Formula  Space group  Case  Theory  Remark  Result
Hf4ZrS10  C2/m  sheet, 1 layer  PBE+D3(BJ)  -  formation energy from the elements -1.6 eV per atom
Ge2CO2  I-4m2  sheet, 1 layer  r2SCAN+D3(BJ)  -  E_vac − E_VBM 7.8 eV
tetragonal CdAl₂Te₄  I4₁/amd  Ga_{Cd}, 1 in every 4 substituted  DFT (PBE)  doubtful  net spin magnetic moment per cell 0.385 Bohr magnetons; max. atomic spin moment m_s 0.067 Bohr magnetons
Hf2ZrS2Se4  -  Nb substituting for Hf (next to 1 S and 5 Se) in a sheet, 1 in 6  DFT (PBE)  -  WF 5.3 eV